First-principles data

At the PBEsol level, N on the O site (N(O)) in scheelite-type NaReO4 (6.25% N substitution) shows a net μ_spin per cell of 1 μ_B and a highest spin magnetic moment among all atomic sites of 0.453 μ_B.

At the PBE level, a neutral N interstitial (N(i)) in beta-GaN (simulation box of 32 atoms) shows a net μ_spin per cell of 1.074 μ_B and a highest spin magnetic moment among all atomic sites of 0.359 μ_B.

According to vdW-DF-C09, neutral Zn on the Ga site (Zn(Ga)) in MgZnGa4O8 [No. 216] (simulation box of 28 atoms) (remark: doubtful: a missing or small moment may come from starting with too little spin, or none) has a net μ_spin per cell of 0.000 μ_B and a highest spin magnetic moment among all atomic sites of 0.000 μ_B.

At the PW91 level, Fe on the Al site (Fe(Al)) in ordered In0.5Al0.5N [No. 156] (1 in every 9, with +1.6% equibiaxial strain parallel to (0001) in the ordered crystal's frame) shows a net μ_spin per cell of 5 μ_B and a highest spin magnetic moment among all atomic sites of 3.868 μ_B.

According to PW91, O on the F site (O(F)) in double perovskite Cs2AgInF6 [No. 225] (8.33% O substitution) has a net μ_spin per cell of 0.998 μ_B and a highest spin magnetic moment among all atomic sites of 0.350 μ_B.

According to PBE, a neutral Sc vacancy in YScAlN3 [P3m1] (24-atom cell) (remark: doubtful: the moment doesn't fit the electron count, so bands are partly filled on this k-mesh) has a net μ_spin per cell of 0.866 μ_B and a highest spin magnetic moment among all atomic sites of 0.124 μ_B.

At the PBE level, N on the O site (N(O)) (next to 1 Al and 2 Nb) in AlNbO4 [No. 65] (1/16 substitution) shows a net μ_spin per cell of 1 μ_B and a highest spin magnetic moment among all atomic sites of 0.610 μ_B.

According to PBEsol, a neutral Ge vacancy (V(Ge)) (6-fold site) in γ-Ge3N4 (simulation box of 28 atoms) (remark: doubtful) has a net μ_spin per cell of 0.174 μ_B and a highest spin magnetic moment among all atomic sites of 0.044 μ_B.

According to PBEsol, neutral Ga on the P site (Ga(P)) in GaP [No. 166] (simulation box of 28 atoms) has a net μ_spin per cell of 0.001 μ_B and a highest spin magnetic moment among all atomic sites of 0.000 μ_B.

At the PBEsol level, H on the O site (H(O)) (site 2 of 4) in YTaO4 [No. 4] (1/16 substitution) shows a net μ_spin per cell of 1 μ_B and a highest spin magnetic moment among all atomic sites of 0.572 μ_B.

According to WC, a substitutional Ge atom (Ge(P)) in a sheet of P (1/32 substitution) has a net μ_spin per cell of 1 μ_B and a highest spin magnetic moment among all atomic sites of 0.125 μ_B.

At the PBE level, Sn on the Ga site (Sn(Ga)) in In5GaP5Sb [No. 156] (1/4 substitution) (remark: doubtful: the moment doesn't fit the electron count, so bands are partly filled on this k-mesh) shows a net μ_spin per cell of 0.515 μ_B and a highest spin magnetic moment among all atomic sites of 0.078 μ_B.

At the HSE06 level, Sb on the Si site (Sb(Si)) in TiSi2O6 [No. 21] (25% Sb substitution) (remark: doubtful) shows a net μ_spin per cell of 1 μ_B.

At the SCAN level, B on the Si site (B(Si)) in ordered Ge0.5Si0.5O2 [No. 4] (1/4 substitution) shows a net μ_spin per cell of 1 μ_B and a highest spin magnetic moment among all atomic sites of 0.309 μ_B.

According to r2SCAN+rVV10, a neutral Al vacancy (V(Al)) (site 3 of 5) in ordered AlP0.8As0.2 [No. 160] (simulation box of 70 atoms) has a net μ_spin per cell of 3 μ_B and a highest spin magnetic moment among all atomic sites of 0.293 μ_B.

According to AM05+U, P substituting for O (4-fold site) in HfTiZr2O8 [Fmm2] (1 in 16) has a net μ_spin per cell of 1.001 μ_B and a highest spin magnetic moment among all atomic sites of 0.291 μ_B.

According to r2SCAN, a neutral In vacancy (V(In)) in ScCu3In2O6 [No. 12] (simulation box of 36 atoms) has a net μ_spin per cell of 3 μ_B and a highest spin magnetic moment among all atomic sites of 0.286 μ_B.

According to PBEsol, a neutral Zn vacancy (V(Zn)) (site 1 of 2) in Mg2CdZn2O5 [No. 160] (simulation box of 30 atoms) (remark: doubtful: the moment doesn't fit the electron count, so bands are partly filled on this k-mesh) has a net μ_spin per cell of 1.75 μ_B and a highest spin magnetic moment among all atomic sites of 0.361 μ_B.

According to PBEsol+D3, neutral Zn on the Si site (Zn(Si)) in ZnSiO3 [No. 12] (simulation box of 30 atoms) (remark: doubtful: a missing or small moment may come from starting with too little spin, or none) has a net μ_spin per cell of 0.000 μ_B and a highest spin magnetic moment among all atomic sites of 0.000 μ_B.

According to PBEsol, a neutral Si vacancy (V(Si)) in sinoite (Si2N2O) (simulation box of 30 atoms) has a net μ_spin per cell of 4.001 μ_B.

According to PBEsol, Co on the Li site (Co(Li)) in LiGaSe2 [No. 115] (1/8 substitution) has a net μ_spin per cell of 2.074 μ_B and a highest spin magnetic moment among all atomic sites of 1.657 μ_B.

At the r2SCAN level, a neutral Ga vacancy (site 2 of 2) in Sc3Ga2AlN6 [Cm] (36-atom cell) (remark: doubtful) shows a net μ_spin per cell of 1 μ_B.

At the PBE+D3(BJ) level, Re on the Mo site (Re(Mo)) (site 3 of 4) in ordered MoS1.75Se0.25 [No. 6] (1/8 substitution) (remark: doubtful) shows a net μ_spin per cell of 0.143 μ_B and a highest spin magnetic moment among all atomic sites of 0.055 μ_B.

At the PBEsol level, Pb on the In site (Pb(In)) in InF3 [No. 167] (1/8 substitution) shows a net μ_spin per cell of 1 μ_B and a highest spin magnetic moment among all atomic sites of 0.172 μ_B.